First-principles data

[DD-RSH-CAM] sapphire (Al2O3), Co interstitial defect (remark: this charge state isn't settled): distance between Co and its nearest neighbor O in the +3 charge state = 1.86 Å, distance between Co and its nearest neighbor O in the +2 charge state = 1.98 Å, distance between Co and its nearest neighbor O in the +1 charge state = 2.03 Å, distance between Co and its nearest neighbor O in the -2 charge state = 2.01 Å